Mg4SSeTe2 [P3m1, trigonal]
functional: DFT-r2SCAN
energy of formation: -1.3 eV per atom

TiW2O8 [P-3m1, trigonal]
functional: r2SCAN+rVV10
energy of formation: -2.5 eV per atom